We ran r2SCAN+rVV10//rev-vdW-DF2 on the reaction CH₃NCH₂O* + O* → CH₃NCHO* + OH* on the Cu(111) surface (remark: not checked against measurements) and found that its reaction energy for separately adsorbed reactants and products is -1.24 eV.
When the reaction RuCpEt(CO)2 → C9H9O2Ru* + H* (by C-H scission; RuCpEt(CO)2 = dicarbonyl(cyclopentadienyl)(ethyl)ruthenium) on bare C54-TiSi2(001) (1.57 nm² cell) is calculated with optB88-vdW//r2SCAN+rVV10 (remark: not checked against measurements; the product is barely a minimum; the slab has a lower form), the ΔE_r for forming the adsorbed products from the non-interacting reactants is -1.71 eV.
When the reaction O-H* + Ru(dmbd)(CO)3 → O-Ru(CO)3(dmbd·H)* (Ru(dmbd)(CO)3 = tricarbonyl(2,3-dimethylbutadiene)ruthenium) on a-HfO₂ with an OH site density of 6.7 sites/nm² (surface cell area 1.19 nm²) is calculated with rev-vdW-DF2//r2SCAN+rVV10 (remark: not checked against measurements; one patch of a glass that a learned potential made), the energy of the adsorbed products relative to the separated reactants, with surface annealing is 0.20 eV.
We ran r2SCAN+rVV10//rev-vdW-DF2 on scission of surface-bound Rh(PF₃)₄ into surface-bound Rh(PF₃)₃ and PF₃ on the Al/Rh termination of RhAl(110) (remark: this method puts whole depositions too far uphill) and found that its reaction energy for separately adsorbed reactants and products is -2.03 eV.
We ran r2SCAN+rVV10//rev-vdW-DF2 on ScBr₃* + AlCl₂* → AlBrCl₂* + ScBr₂* on Al₃Sc(111) (Al/Sc termination) (remark: this method puts whole depositions too far uphill) and found that its reaction energy for separately adsorbed reactants and products is 0.90 eV.
We ran RPBE//rev-vdW-DF2 on the surface dissociation step CH₃F* + * → CH₃* + F* on N/Ti-terminated TiN(100) (remark: not checked against measurements) and found that its reaction energy for separately adsorbed reactants and products is -1.82 eV.
When the reaction CH3C(CH)OH* → CH2C(CH)OH* + H* on Ru(10-11) is calculated with RPBE//rev-vdW-DF2 (remark: not checked against measurements), the reaction energy for separately adsorbed reactants and products is -0.25 eV.
When the Mo(CH₂CHCHCH₂)(CH₂CHCCH₂)* fragmentation step giving Mo(CH₂CHCHCH₂)* + CH₂CHCCH₂* on an Mo(110) slab is calculated with RPBE//rev-vdW-DF2 (remark: this method puts whole depositions too far uphill), the reaction energy for separately adsorbed reactants and products is -0.48 eV.
We ran rev-vdW-DF2 on the elementary step *H₂ + *F → *HF + *H on the Si-terminated (011) surface of IrSi (lattice parameters b < a < c) (remark: not checked against measurements) and found that its reaction energy for separately adsorbed reactants and products is 1.00 eV.
We ran rev-vdW-DF2//r2SCAN+rVV10 on the reaction N-H* + AlCl3 → N-AlCl2* + HCl on a-Si₃N₄ surface bearing 4.3 NH₂ groups and 4.3 NH groups per nm² (surface cell area 1.16 nm²) (remark: not checked against measurements; its edge-sharing tetrahedra may be unusually reactive; one patch of a glass that a learned potential made; the slab has a lower form) and found that its ΔE_rxn (separated reactants → separated products) is -0.93 eV.
When Si₃H₈* + Cl* → SiH₃SiH₂SiH₂* + HCl* on the Si-terminated TiSi(210) surface (b < c < a) is calculated with RPBE//rev-vdW-DF2 (remark: not checked against measurements; an adsorbate has partly split), the reaction energy for separately adsorbed reactants and products is 0.89 eV.
When hydrogen loss from adsorbed CH₃CHC (CH₃CHC* → CH₂CHC* + H*) on the Ni/Si-terminated NiSi(010) slab with bulk axes b < a < c is calculated with RPBE//rev-vdW-DF2 (remark: not checked against measurements), the reaction energy for separately adsorbed reactants and products is -0.02 eV.
We ran RPBE//rev-vdW-DF2 on the reaction Al(CH3)* + H* → Al* + CH4* on Rh(111) (remark: this method puts whole depositions too far uphill) and found that its reaction energy for separately adsorbed reactants and products is 0.64 eV.
When scission of CH₃CHC* into CH₂CHC* and H* on γ-TiAl(110) terminated by Al is calculated with RPBE//rev-vdW-DF2 (remark: not checked against measurements), the reaction energy for separately adsorbed reactants and products is 0.09 eV.
When the reaction O-H* + O-HfCl3* → (O)2HfCl2* + HCl (later ligand exchange; following O-H* + HfCl4 → O-HfCl3* + HCl; the grafted Hf is bonded to one O and one OH of the surface) on Si(100)-(2×1) with 0.5 ML OH and 0.5 ML H, one of each per dimer, every OH on the same side of the dimer row (1.18 nm² supercell) is calculated with RPBE//r2SCAN+rVV10 (remark: not checked against measurements), the energy of reaction to the separated products is 0.36 eV, the ΔE(ads. products), pre-desorption reaction energy is 0.44 eV and the desorption energy of the gas-phase product is -0.08 eV.
We ran RPBE//rev-vdW-DF2 on Ta(C₂H₅)Br₄* → Ta(C₂H₄)Br₄* + H* on the Al-terminated Al₃Ta(110) surface (remark: this method puts whole depositions too far uphill) and found that its reaction energy for separately adsorbed reactants and products is 0.58 eV.
When the reaction [C2H3O2]* + MoO2Cl2 → Cl* + [C2H3O2]MoO2Cl at a full inhibitor layer of acetic acid (bound by AcOH + OH* → C2H3O2* + H2O; 0.7 per nm²) on methylated amorphous SiO₂ with 2.8 × 10¹⁴ Si-CH₃/cm² and 1.4 × 10¹⁴ OH/cm² (SiOCH model) (surface cell area 1.45 nm²) is calculated with optB88-vdW//r2SCAN+rVV10 (remark: not checked against measurements; one patch of a glass that a learned potential made; the slab may have a lower form), the ΔE_r for forming the adsorbed products from the non-interacting reactants is -0.55 eV and the ΔE_rxn (separated reactants → separated products) is 0.30 eV.
When the reaction O-H* + HfCl4 → O-HfCl3* + HCl at a full inhibitor layer of aniline (bound by aniline + OH* → C6H6N* + H2O; 2.3 per nm²) on hydroxylated monoclinic ZrO₂(1̄11) with 4.5 bridging OH nm⁻² (surface cell area 1.33 nm²) is calculated with r2SCAN+rVV10 (remark: not checked against measurements; the separated products may be too high), the ΔE_rxn (separated reactants → separated products) is -1.28 eV.
When the reaction Hf(MeCp)2Me2 → Hf(MeCp)2Me* + Me* (Hf(MeCp)2Me2 = dimethylbis(methylcyclopentadienyl)hafnium) on a-Ta₂O₅ with an OH site density of 4.7 sites/nm² (surface cell area 1.27 nm²) is calculated with optB88-vdW//r2SCAN+rVV10 (remark: not checked against measurements; one patch of a glass that a learned potential made; the slab has a lower form), the ΔE_r for forming the adsorbed products from the non-interacting reactants is -1.92 eV.
When the reaction HfCl3* → HfCl2* + Cl* on Hf/N-terminated HfN(100) is calculated with optB88-vdW//rev-vdW-DF2 (remark: this method puts whole depositions too far uphill; the program warned about an electronic state), the reaction energy for separately adsorbed reactants and products is -0.18 eV.
We ran RPBE//rev-vdW-DF2 on the reaction SiH3SiHSiH3* → SiH3SiH* + SiH3* on Mo/Si-terminated tetragonal MoSi2(110) (remark: not checked against measurements; an adsorbate has partly split) and found that its reaction energy for separately adsorbed reactants and products is 0.05 eV.
We ran rev-vdW-DF2 on r2SCAN+rVV10 geometries on the reaction Si-N + H2O → Si-OH + H-N of one molecule with one Si-N bond in Si₄O₅N₂ in the amorphous state (mean value for 3 representative bonds) (remark: the same calculation in r2SCAN+rVV10 missed its lab check on reaction energies; a learned potential made the glass; at some sites the attacked bond doesn't fully break) and found that its overall reaction energy from the free gas molecule and guest-free glass to the product (negative if downhill) is 0.57 eV.
We ran rev-vdW-DF2//r2SCAN+rVV10 on the reaction O-H* + Hf(NMe2)4 → O-Hf(NMe2)3* + HNMe2 (Hf(NMe2)4 = tetrakis(dimethylamido)hafnium) at a full inhibitor layer of acetylacetone (enol) (bound by Hacac + OH* → C5H7O2* + H2O; 2.8 per nm²) on Co native oxide surface model: wurtzite CoO(0001), 5.7 OH/nm², all bridging (surface cell area 1.40 nm²) (remark: not checked against measurements; this method nearly closes the oxide's gap) and found that its ΔE_r for forming the adsorbed products from the non-interacting reactants is 0.31 eV and its ΔE_rxn (separated reactants → separated products) is 0.54 eV.
When the reaction SiH3N(C(CH3)(NCH3))(CH3)* → Me-amd* + SiH3* on Sc/Si-terminated ScSi(010) (axes c < a < b) (Me-amd: N,N'-dimethylacetamidinate) is calculated with rev-vdW-DF2 (remark: not checked against measurements; the program warned about an electronic state), the reaction energy for separately adsorbed reactants and products is -0.88 eV.
When the elementary step Mo(OH)* + H* → Mo* + H₂O* on Mo₃Si(110) with Si termination is calculated with RPBE//rev-vdW-DF2 (remark: this method puts whole depositions too far uphill), the reaction energy for separately adsorbed reactants and products is 0.85 eV.
We ran r2SCAN+rVV10 on the reaction Si-Si + H2O → Si-OH + H-Si of one molecule with one Si-Si bond in hydrogenated a-SiC containing 42 atom % H (Si₄₀C₄₄H₆₀ supercell) (at one 2.39 Å bond picked for a low transition state, with the attacked Si bonded to 2 C and 2 Si, and the leaving Si to 1 H, 2 C and 1 Si at angles of 98°, 116° and 116° to the bond) (remark: this method missed its lab check on reaction energies; the glass is a bond-switching model) and found that its overall reaction energy from the free gas molecule and guest-free glass to the product (negative if downhill) is -0.83 eV.
We ran rev-vdW-DF2 on RuCl₂(CO)₂* → RuCl(CO)₂* + Cl* on the Al-terminated RuAl(100) surface (remark: this method puts whole depositions too far uphill) and found that its reaction energy for separately adsorbed reactants and products is -0.58 eV.
When the reaction SiHI2* → SiHI* + I* on Si-terminated ZrSi2(021) (axes c < a < b) is calculated with RPBE//rev-vdW-DF2 (remark: not checked against measurements), the reaction energy for separately adsorbed reactants and products is -0.81 eV.
When the reaction Hf-N + H2O → Hf-OH + H-N of one molecule with one Hf-N bond in amorphous Hf2Si2O5N2 (mean over 3 typical bonds) is calculated with rev-vdW-DF2 on r2SCAN+rVV10 geometries (remark: the same calculation in r2SCAN+rVV10 missed its lab check on reaction energies; a learned potential made the glass; the search is unsure in glasses with a metal; many such bonds gave no path; at some sites the attacked bond doesn't fully break), the overall reaction energy from the free gas molecule and guest-free glass to the product (negative if downhill) is 0.41 eV.
We ran rev-vdW-DF2 on the elementary step AlH₃Cl* + * → AlH₃* + Cl* on W(110) (remark: this method puts whole depositions too far uphill) and found that its reaction energy for separately adsorbed reactants and products is -0.03 eV.
When C₂H₂* → CHC* + H* on the Si-terminated TaSi₂(101̄2) surface is calculated with optB88-vdW//rev-vdW-DF2 (remark: not checked against measurements), the reaction energy for separately adsorbed reactants and products is -0.07 eV.
When the etch step (*F)2(*O)2(*OH)GaF → the surface without it + GaF3(g) (GaF3 leaving; once the site has reacted with 3 HF) on amorphous InGaZnO₄ at zero adsorbate coverage (1.16 nm² supercell) is calculated with RPBE//r2SCAN+rVV10 (remark: not checked against measurements; one patch of a glass that a learned potential made; other bonds change too), the net reaction energy after product desorption is 0.79 eV.